Calculated properties

Compound & Space group & Case & Method & Result \\
\hline
TiWO$_{4}$ & Cmmm & strained +3.6% in shear between [100] and [001] & GGA-PBE & density of states N(E) averaged over approximately E$_{F}$ ± 0.2 eV 0.624 states/eV per atom; ΔE vs. the undeformed cell 5.494 meV per atom; shear stress σ$_{s}$ 4.401 GPa \\
TiCaO$_{2}$Te & P4/mmm & - & MACE-MPA-0 (machine-learned potential) & shear modulus (VRH average) 29.13 GPa; modulus of elasticity (Hill average) 77.72 GPa; elastic constant C$_{11}$ 211.5 GPa; elastic constant C$_{12}$ 115.3 GPa; elastic constant C$_{13}$ 8.27 GPa; elastic constant C$_{33}$ 105.5 GPa \\